Computed values

- ZnTe (F-43m), interstitial B: DD-RSH-CAM (remark: this charge state isn't settled) nearest-neighbour distance d$_{NN}$ of B (neighbour: Te), charge +3 2.17 Å, nearest-neighbour distance d$_{NN}$ of B (neighbour: Zn), charge +1 1.96 Å, nearest-neighbour distance d$_{NN}$ of B (neighbour: Zn), charge 0 2.09 Å, nearest-neighbour distance d$_{NN}$ of B (neighbour: Zn), charge -1 2.03 Å, nearest-neighbour distance d$_{NN}$ of B (neighbour: Zn), charge -3 2.02 Å